When tetragonal VNbMo2O10 (P4mm, No. 99) is calculated with PBE, the largest atomic spin magnetic moment is 0.545 μ_B.

We ran PBEsol+U on a 2D form of manganese dichloride (MnCl2) and found that its largest atomic spin magnetic moment is 4.443 μ_B.

We ran PBE+U on monoclinic Fe2Ga2SiO8 (C2/m, No. 12) and found that its largest atomic spin magnetic moment is 4.320 μ_B.

When monoclinic MnGeS2 (C2/m, No. 12) (-0.5% biaxial strain parallel to (001)) is calculated with PBE, the largest atomic spin magnetic moment is 4.190 μ_B, the E(ε) − E(0) is 0.395 meV atom⁻¹ and the half-trace of the in-plane stress tensor (compression negative) is -0.574 GPa.

We ran PBE on monoclinic Ca4Ni19In5 (Pm, No. 6) and found that its largest atomic spin magnetic moment is 0.330 μ_B.

When tetragonal Ca2TiMnO6 (P4/mmm, No. 123) is calculated with RPBE (remark: not the ground state), the largest atomic spin magnetic moment is 2.710 μ_B.

When CdCl2-type cobalt dichloride (+1.6% axial strain along [11-20] at fixed cross-section) is calculated with rVV10, the largest atomic spin magnetic moment is 2.508 μ_B, the E(ε) − E(0) is 1.147 meV atom⁻¹ and the uniaxial stress (tension positive) is 1.089 GPa. As measured, unstrained CoCl2 (rhombohedral, R-3m) has an ordered moment of 3.1 μB (for Co, neutron diffraction).

When Mg2CdV2O8 (P21/c) is calculated with r2SCAN, the largest atomic spin magnetic moment is 0.000 μ_B.

When tetragonal LiNi6O6F (I4/mmm, No. 139) is calculated with PBE+U, the largest atomic spin magnetic moment is 1.750 μ_B.

We ran PBE+U on orthorhombic SrEu2In4Sn (Cmcm, No. 63) and found that its largest atomic spin magnetic moment is 6.760 μ_B.

When a 2D form of Ge2MoCrTe6 (+2% in-plane biaxial strain) is calculated with LDA, the largest atomic spin magnetic moment is 2.958 μ_B.

We ran PBE on cubic CaLaNi2O6 (Fm-3m, No. 225) and found that its largest atomic spin magnetic moment is 0.298 μ_B.